According to rMS-RPBEl, CaMg2Ag3 in P4/mmm has a mean density of states in a window of roughly ±0.2 eV centred on EF of 0.377 states/eV per atom.
According to r²SCAN, BaPdLiIn in R3m has a mean density of states in a window of roughly ±0.2 eV centred on EF of 0.809 states/eV per atom and a mean Fermi velocity ⟨vF⟩ of 3.723 10⁵ m/s.
According to GGA-PBEsol, TaNbRu in Fmmm has a mean density of states in a window of roughly ±0.2 eV centred on EF of 1.013 states/eV per atom, an isotropically averaged Drude plasma energy of 3.718 eV and a direction-averaged ρλ of 11.54 10⁻¹⁶ Ω m².
According to GGA-PBEsol, trirubidium phosphide in P63/mmc has a mean density of states in a window of roughly ±0.2 eV centred on EF of 0.528 states/eV per atom, a Hill-averaged shear modulus GH of 4.82 GPa, a Young's modulus E in the Hill approximation of 12.87 GPa, a C11 of 19.91 GPa, a C12 of 13.68 GPa and a C13 of 4.89 GPa.
According to HSE, NiAuSn in I4/mmm (+1.5% axial strain in the [100] direction) has a mean density of states in a window of roughly ±0.2 eV centred on EF of 0.447 states/eV per atom, an energy difference ΔE with respect to the unstrained lattice of 0.887 meV atom⁻¹ and a stress along the uniaxial loading direction (positive for tension) of 1.294 GPa.
At the HSE level, TiNb2GaC3 in R3m shows a mean density of states in a window of roughly ±0.2 eV centred on EF of 0.592 states/eV per atom.
At the r²SCAN level, YScC in P2/m (+1.6% axial strain in the [010] direction) shows a mean density of states in a window of roughly ±0.2 eV centred on EF of 0.772 states/eV per atom, an energy difference ΔE with respect to the unstrained lattice of 2.394 meV atom⁻¹ and a stress along the uniaxial loading direction (positive for tension) of 2.323 GPa.
At the SCAN level, ScPtCd in I4mm shows a mean density of states in a window of roughly ±0.2 eV centred on EF of 0.275 states/eV per atom and a mean Fermi velocity ⟨vF⟩ of 6.317 10⁵ m/s.
At the r²SCAN level, IrRh in R-3m shows a mean density of states in a window of roughly ±0.2 eV centred on EF of 1.115 states/eV per atom, a mean Fermi velocity ⟨vF⟩ of 6.257 10⁵ m/s, a Hill-averaged shear modulus GH of 201.5 GPa, a Young's modulus E in the Hill approximation of 502.7 GPa, a C11 of 632.3 GPa and a C12 of 205.7 GPa.
According to r²SCAN, VRuCoSi3 in R3m (at 3 GPa) has a mean density of states in a window of roughly ±0.2 eV centred on EF of 0.591 states/eV per atom.
At the GGA-PBEsol level, ScAgZnAl in F-43m (+3% (001) biaxial strain, out-of-plane dimension fixed) (remark: doubtful: the average over energy may be far from the value at the Fermi level itself, and can even change the other way) shows a mean density of states in a window of roughly ±0.2 eV centred on EF of 0.324 states/eV per atom.
According to r²SCAN, ScPt2Zn3 in P6/mmm (biaxial ε∥ = -0.5%, (0001) plane) has a mean density of states in a window of roughly ±0.2 eV centred on EF of 0.526 states/eV per atom, an energy difference ΔE with respect to the unstrained lattice of 0.588 meV atom⁻¹ and an average in-plane normal stress (+ tensile, − compressive) of -1.252 GPa.
According to optB86b-vdW, FeC2N2SeS in Cm (remark: not the ground state) has a mean density of states in a window of roughly ±0.2 eV centred on EF of 0.467 states/eV per atom, a degree of spin polarisation around EF of -92.62 % and a maximum local spin moment of 3.382 μ_B.
According to DFT-LDA, Zr2ZnIn in Cmmm has a mean density of states in a window of roughly ±0.2 eV centred on EF of 0.705 states/eV per atom and a mean Fermi velocity ⟨vF⟩ of 3.660 10⁵ m/s.
According to HSE12s, BaAu2Zn2 in I4/mmm has a mean density of states in a window of roughly ±0.2 eV centred on EF of 0.414 states/eV per atom.
According to r²SCAN, rhombohedral trinickel carbide (+2% axial strain in the [11-20] direction) has a mean density of states in a window of roughly ±0.2 eV centred on EF of 0.617 states/eV per atom, an energy difference ΔE with respect to the unstrained lattice of 1.794 meV atom⁻¹ and a stress along the uniaxial loading direction (positive for tension) of 3.091 GPa.
At the revTPSS level, rammelsbergite (NiAs2) in Pnnm shows a mean density of states in a window of roughly ±0.2 eV centred on EF of 0.409 states/eV per atom.
At the WC level, ScIr2Ga in Fm-3m (biaxial ε∥ = -1%, (110) plane) shows a mean density of states in a window of roughly ±0.2 eV centred on EF of 0.108 states/eV per atom.
At the BEEF-vdW level, CaCo2Si2 in I4/mmm (+3% uniaxial strain along [110]) shows a mean density of states in a window of roughly ±0.2 eV centred on EF of 0.544 states/eV per atom, an energy difference ΔE with respect to the unstrained lattice of 8.636 meV atom⁻¹ and a stress along the uniaxial loading direction (positive for tension) of 5.675 GPa.
According to DFT-LDA, beta-elemental tin has a mean density of states in a window of roughly ±0.2 eV centred on EF of 0.441 states/eV per atom and a mean Fermi velocity ⟨vF⟩ of 13.20 10⁵ m/s.
At the HSE level, Sc2PO in R-3m shows a mean density of states in a window of roughly ±0.2 eV centred on EF of 0.293 states/eV per atom, a mean Fermi velocity ⟨vF⟩ of 6.476 10⁵ m/s, a Hill-averaged shear modulus GH of 77.35 GPa, a Young's modulus E in the Hill approximation of 194.0 GPa, a C11 of 216.3 GPa and a C12 of 91.19 GPa.
According to HSE, Zr2Rh6B in Fm-3m has a mean density of states in a window of roughly ±0.2 eV centred on EF of 0.496 states/eV per atom, a Hill-averaged shear modulus GH of 114.3 GPa, a Young's modulus E in the Hill approximation of 296.8 GPa, a C11 of 381.0 GPa, a C12 of 176.7 GPa and a C44 of 123.3 GPa.
According to GGA-PBEsol, LaPtNiSn in R3m has a mean density of states in a window of roughly ±0.2 eV centred on EF of 0.608 states/eV per atom, a mean Fermi velocity ⟨vF⟩ of 4.577 10⁵ m/s, a Hill-averaged shear modulus GH of 32.74 GPa, a Young's modulus E in the Hill approximation of 87.98 GPa, a C11 of 165.3 GPa and a C12 of 87.68 GPa.
According to HSE, niobium hemicarbide in P-3m1 (-3.6% axial strain in the [0001] direction) has a mean density of states in a window of roughly ±0.2 eV centred on EF of 0.250 states/eV per atom, a mean Fermi velocity ⟨vF⟩ of 4.162 10⁵ m/s, an energy difference ΔE with respect to the unstrained lattice of 23.42 meV atom⁻¹ and a stress along the uniaxial loading direction (positive for tension) of -16.14 GPa.